MnFe2Co [#187] / vdW-DF-C09 / magnetic moment per atom: 0.00 Bohr magnetons per atom
TiAl3Cu12 [#42] / r2SCAN meta-GGA / density of states N(E) averaged over approximately E_F ± 0.4 eV: 0.294 states/eV per atom / ΔE_mix vs. Pmmn TiCu3 and Pmmn AlCu3: 8.914 meV atom⁻¹